DFT results

| crystal | space group | case | method | remark | result |
|---|---|---|---|---|---|
| TaN | Fm-3m | free-standing [100] nanowire (d = 0.99 nm), Ta<sub>16</sub>N<sub>16</sub> per period, 32 atoms in total | PBEsol on rescaled r2SCAN geometries | this method missed its lab check on elements' work functions | WF 3.32 eV |
| Nb | Im-3m | Zn<sub>i</sub> diffusion | optB86b-vdW on r2SCAN geometries | the same calculation in r2SCAN missed its lab check | maximum saddle-point energy along the path, referenced to the guest atom on a substitutional site 3.23 eV |
| 4H-SiC | P63mc | Mg on Si's site next to Mg on Si's site, on the hexagonal site of Si and the quasi-cubic site of Si, net spin 2 μB at charge 0 and 3 μB at charge -1, in a metastable form at charge 0 | DFT-r2SCAN | may be a broken-symmetry spin state; the spin is unsure; this method missed its lab check | (0/-1) defect level above the top of the valence band 0.40 eV; (0/-1) defect level below the bottom of the conduction band 2.21 eV |
| the reactant complex of the gas-phase protolysis MoH2(EtCp)2 + HCl → MoH(EtCp)2Cl + H2 | - | singlet | ωB97M-V//ωB97X-D3(BJ) | not checked against measurements | enthalpy relative to the separated reactants at 298 K -35.1 kJ/mol |
| cluster of 6 Sn atoms on Pt(111) | - | putative global minimum, unreacted with the surface | DFT-PBEsol | the same calculation in r2SCAN+rVV10 missed its lab check; a larger cell may hold a lower, longer shape | energy gain per atom on clustering of isolated adatoms (positive if clustering is favourable) -0.38 eV; detachment energy of one atom to an isolated adatom -0.93 eV; fragmentation energy into adsorbed clusters of 4 and 2 atoms -1.13 eV; fragmentation energy into adsorbed clusters of 3 and 3 atoms -1.21 eV |
| freestanding (100)-oriented antipolar Pbca Hf<sub>0.5</sub>Zr<sub>0.5</sub>O<sub>2</sub> thin film with a thickness of 6 cation layers | - | cations ordered in alternating Hf and Zr planes, 1 HF added to each face of the 27 Å² surface cell, Miller indices for a 10.0 × 5.2 × 5.1 Å cell | HSE06 on r2SCAN+rVV10 geometries | this method missed its lab check; sensitive to the arrangement of H; the k-mesh can miss a band edge | mean bulk-based ionization potential (IP) of the top and bottom surfaces 9.05 eV |
| bare Si(001)-2×1 surface | - | reaction SiH2Cl2(g) → SiHCl2* + H* (dissociative adsorption) at the two atoms of one dimer (bare Si and bare Si), lateral cell area of 2.36 nm² | r2SCAN+rVV10 | not checked against measurements | binding energy before reaction (negative if bound) -0.49 eV |
| non-crystalline Si<sub>4</sub>O<sub>5</sub>N<sub>2</sub> | - | reaction Si-N + HBr → Si-Br + H-N of one molecule with one Si-N bond, minimum from a search over such bonds | r2SCAN on r2SCAN+rVV10 geometries | the same calculation in r2SCAN+rVV10 missed its lab check on reaction energies; a learned potential made the glass | ΔE<sub>r</sub> with respect to the isolated gas molecule and the empty glass host (exothermic if < 0) -1.24 eV |
| TaC | Fm-3m | I at a vacancy trap on the C sublattice, 6 Ta and 12 C around the I atom, energy to form the vacancy counted, I2 gas as the I source, removed C placed in a pure C reservoir | DFT-r2SCAN | not checked against measurements; the small cell strains the trapped impurity, raising its energy | solution energy E<sub>sol</sub> excluding zero-point energy 9.44 eV; dissolution energy including zero-point vibrational energy 9.48 eV |
| elementary step Si<sub>3</sub>H<sub>8</sub>* → SiH<sub>3</sub>SiHSiH<sub>3</sub>* + H* on NiSi<sub>2</sub>(111) (Si termination) with PF<sub>3</sub> pre-adsorbed at 1.7 per nm² | - | lateral cell area: 1.15 nm² | r2SCAN+rVV10//rev-vdW-DF2 | the same calculation in rev-vdW-DF2 missed its lab check on clean surfaces' barriers; an adsorbed state may be short-lived | activation energy of the reverse reaction from the separately adsorbed products 1.64 eV |
| the aqueous oxidation of the Si-Ge bond of SiH-Ge at a corner of a ten-atom cage cut from silicon and capped with H, as on a (111) face, with Si elsewhere (a cluster model of SiGe) by peracetic acid | - | 3 further explicit waters, etchant at 1 mol/L, one-step oxidation | PBE0-D3(BJ)/SMD//B3LYP-D4 | this method missed its lab check; the change with temperature is unreliable; ωB97M-V's barriers for Ge and SiGe are far above those from measured etch rates | log10 of the per-bond transition state theory rate in s⁻¹ at 80 °C in 1 M etchant -4.4 |
| [Sn(C<sub>6</sub>H<sub>4</sub>O<sub>2</sub>)<sub>2</sub>(H<sub>2</sub>O)<sub>2</sub>](aq) | - | octahedral, singlet, ligand bound by 4 phenolic O; ligand, in any protonation state: catecholate | B3LYP-D4/C-PCM with 12 explicit outer waters | - | average Sn–O_phenol distance 2.066 angstrom; average Sn–O distance to the coordinated water molecules 2.142 angstrom; H-bond count with outer waters (solute as donor) 4; number of HOH···solute hydrogen bonds from the outer waters 4 |
| bare Ni(111) | - | ordered monolayer of the thiol C6HF5S (R-SH → RS* + ½ H2, R = pentafluorophenyl) | BEEF-vdW on rev-vdW-DF2 geometries | this kind of calculation missed its lab check; at one density or more, a lower structure may have been missed | grafting density σ with minimum energy per molecule (σ = 2.75, 3.21 or 3.85) 3.85 molecules/nm² |
| zinc-blende SiGe | F-43m | vacancy of Si next to interstitial H, an ordered alloy, net spin 1 μB at charge 0 and 2 μB at charge -1 | HISS | the spin is unsure; the carrier changes its orbital on the way; from an extrapolated curve; such barriers missed their lab check, and real ones can be far lower | classical e⁻ capture barrier (CCD curve crossing, q<sub>initial</sub> = 0) 0.69 eV; height of the crossing point above the initial-state minimum in the configuration coordinate diagram, hole capture at q = -1 0.32 eV |
| a-InGaZnO<sub>4</sub> with OH coverage of 6.9 nm⁻² | - | Ta atom (in C6H19N3OTa; bonded to O and 3 N, and to 2 O of the surface) of the adsorbed product of the step O-Ta(NMe2)4* + H2O → O-Ta(NMe2)3(OH)* + HNMe2 (earlier: Ta(NMe2)5 binds at O-H and loses NMe2 as HNMe2), surface coverage 0.86 nm⁻² | PBEsol ΔSCF on r2SCAN+rVV10 geometries | not checked against measurements; one small patch, and a learned potential made the glass; the surface is metastable, as it has a lower form; the product may have lower forms; less sure for a transition metal in a compound | Ta 4f7/2 XPS shift relative to Ta bonded to 5 N in pentakis(dimethylamido)tantalum vapor 0.67 eV |
| Ge dangling bond backed by two Si and one Ge near the interface of SiO<sub>2</sub> on relaxed Si<sub>0.25</sub>Ge<sub>0.75</sub>(001) | - | 0.9 Å into the Si0.25Ge0.75 from interface 1, total charge 0, reaction: Ge-H + H′2 → Ge-H′ + HH′ | DFT-r2SCAN | one path at one site in one model; the same calculation in HSE06 missed its lab check | energy of the initial state with respect to a lone neutral passivated site and a free H<sub>2</sub> molecule -0.01 eV; ΔE<sub>TS</sub> relative to a lone neutral passivated DB and H<sub>2</sub> gas 2.99 eV |
| the transition state of the gas-phase oxidative addition Ru(cymene) + HF → RuH(cymene)F | - | singlet path, step 2 of 2; cymene: p-cymene | ωB97X-D3(BJ) | - | modulus of the imaginary frequency ω‡ 1417 cm⁻¹; Hirshfeld group charge Q of the atoms originating from the first reactant 0.10 e |
| a-Ta<sub>2</sub>O<sub>5</sub> with OH coverage of 4.7 nm⁻² | - | C atom (bonded to 3 H and C) of intact adsorbed EtOH, surface coverage 0.79 nm⁻² | HSE06 ΔSCF on r2SCAN+rVV10 geometries | not checked against measurements; one small patch, and a learned potential made the glass; the surface is metastable, as it has a lower form | ΔBE C 1s (ref. C bonded to 3 H and C in gas-phase EtOH) -0.77 eV |
| ScF<sub>3</sub>(100) (5-fold-coordinated site) | - | reaction Sc* + 3 F* + DME(g) → Sc vacancy + ScF3(DME)(g) (DME = 1,2-dimethoxyethane) at a top Sc atom (originally bonded to 5 F), A = 1.62 nm² per surface cell | rev-vdW-DF2//r2SCAN+rVV10 | not checked against measurements; includes a rearrangement of the surface; the vacancy's form may be peculiar to r2SCAN+rVV10 | overall ΔE per removed atom 3.26 eV |
| β-Si3N4 | P63/m | Al on Si's site next to O on N's site, on the N site with 3 Si neighbours at a mean 1.73 Å, net spin 1 μB at charge -1 and 0 μB at charge -2 | DFT-HSE06 | one charge is never the lowest (negative U); the pair isn't bound at some charges; from an extrapolated curve; such barriers missed their lab check, and real ones can be far lower | height of the crossing point above the initial-state minimum in the configuration coordinate diagram, hole capture at q = -2 2.37 eV |
| parallel bilayer of CdI2-type ZnCl2 on GaS in AbbA CaB stacking | - | site order bottom to top, uppercase = anion, coherently strained layers | r2SCAN+rVV10 | not checked against measurements | E − E(AbbA BcA) 0.79 meV per unit cell; vertical distance between the nearest atomic planes of adjacent layers 3.164 angstrom; electrostatic potential difference (vacuum above minus vacuum below) 79.6 mV; out-of-plane rigid-layer mode frequency 32.4 cm⁻¹; Δn<sub>e</sub> transferred from the lower to the upper layer -2.14 ×10¹² cm⁻² |
| β-Ga2O3 | C2/m | Zr on Ga's site next to a vacancy of Ga, on the Ga site with 4 O neighbours at a mean 1.84 Å and the Ga site with 4 O neighbours at a mean 1.84 Å, net spin 2 μB at charge +2 and 1 μB at charge +1 | DFT-HSE06 | the same atoms are lower as another defect; one charge is never the lowest (negative U); the pair isn't bound at some charges; such values missed their lab check | Franck–Condon energy E<sub>FC</sub> in final charge state +2, from the ground-state geometry of initial charge state +1 1.45 eV; Franck–Condon energy E<sub>FC</sub> in final charge state +1, from the ground-state geometry of initial charge state +2 2.54 eV |
| Zn-doped BAs (F-43m, 6.25% of B sites substituted, 2.3×10²¹ cm⁻³) | - | periodically repeated neutral dopants, lattice constants fixed at the undoped r2SCAN values, no SOC | LAK on r2SCAN geometries | the same calculation in HSE06 missed its lab check | theoretical band-gap change ΔE<sub>g</sub> for jellium hole doping of the pure host to the same carrier concentration 0.036 eV; optical mass of the pristine host at the same hole density with compensating jellium 0.389 m0; unscreened free-carrier plasma energy of the dopant-free host under p-type jellium doping to the same carrier concentration 2.84 eV |
| reaction Co(acac)2* → Co(CH3C(O)CHC(CH2)O)(acac)* + H* on Si-terminated CoSi2(111) precovered with 4.7 I per nm² | - | 1.49 nm² cell, acac: acetylacetonate | harmonic transition-state theory on RPBE//rev-vdW-DF2 | the layer rearranges into a higher form than its reference, and a lower one may exist; may be too fast, as any rise to the separated fragments isn't counted; the reactant is unbound in this method, so this means little | lg(k<sub>fwd</sub>/s⁻¹) at 200 °C -13.5; lg(k<sub>fwd</sub>/s⁻¹) at 300 °C -9.2; lg(k<sub>fwd</sub>/s⁻¹) at 400 °C -6.2 |